With HISS + transition-state theory with r2SCAN prefactors, we obtain for V_O in low-density a-InGaZnO4 (5.24 g/cm³) (realization no. 4 of the 168-atom cell) (remark: a learned potential made the glass; not checked against measurements) a log10 D (cm²/s) at 100 °C, E_F at the CBM, with trapping in charge state 0 of -28.9, a log10 D (cm²/s) at 200 °C, E_F at the CBM, with trapping in charge state 0 of -22.9, a log10 D (cm²/s) at 300 °C, E_F at the CBM, with trapping in charge state 0 of -19.2 and a log10 D (cm²/s) at 400 °C, E_F at the CBM, with trapping in charge state 0 of -16.7.